{"compound": "Co at the Σ7 (111) twist grain boundary in fcc Cu", "system": "substituting for Cu, 2.58 solute atoms per nm²", "method": "LDA + Landauer transport", "remark": "the same calculation in r2SCAN missed its lab check on pure metals' clean boundaries; the solute hardly binds there; the solute's site lies off the boundary plane; the solute changed the boundary's structure; the functionals differ widely on the added resistance; what a magnetic solute adds depends strongly on the functional; may not be converged", "specific resistance of one spin channel alone (spin up) [fΩ m²]": 0.286, "specific resistance of one spin channel alone (spin down) [fΩ m²]": 1.16}
{"compound": "Co guest atoms at the symmetric (10-12)[1-210] tilt boundary of hcp Ru", "system": "substituting for Ru, 5.84 solute atoms per nm²", "method": "PBEsol + Landauer transport", "remark": "the same calculation in r2SCAN missed its lab check on pure metals' clean boundaries; what a magnetic solute adds depends strongly on the functional; the functionals differ on the solute's moment; may not be converged", "specific resistance of one spin channel alone (spin up) [fΩ m²]": 0.943, "specific resistance of one spin channel alone (spin down) [fΩ m²]": 0.973}
{"compound": "the bcc Mo(110) / 28.5 O atoms per nm² / bcc Mo(110) junction", "system": "listed from the bottom up, close-packed rows parallel", "method": "PBEsol + Landauer transport", "remark": "the same calculation in r2SCAN missed its lab check on sharp joins of pure metals; an idealized interface; its magnetic state is unsure; a lower structure may exist", "specific resistance of one spin channel alone (spin up) [fΩ m²]": 11.5, "specific resistance of one spin channel alone (spin down) [fΩ m²]": 11.5}
{"compound": "Mn_Ru at the Σ5(310)[001] STGB in RuAl (CsCl structure)", "system": "1.18 solute atoms per nm²", "method": "r2SCAN + Landauer transport", "remark": "this method missed its lab check on pure metals' clean boundaries; what a magnetic solute adds depends strongly on the functional; may not be converged", "specific resistance of one spin channel alone (spin up) [fΩ m²]": 4.51, "specific resistance of one spin channel alone (spin down) [fΩ m²]": 4.48}
{"compound": "cobalt at the Σ5 [001](210) symmetrical tilt grain boundary in fcc rhodium", "system": "substituting for Rh, 3.1 solute atoms per nm²", "method": "LDA + Landauer transport", "remark": "the same calculation in r2SCAN missed its lab check on pure metals' clean boundaries; what a magnetic solute adds depends strongly on the functional; may not be converged", "specific resistance of one spin channel alone (spin up) [fΩ m²]": 0.796, "specific resistance of one spin channel alone (spin down) [fΩ m²]": 0.749}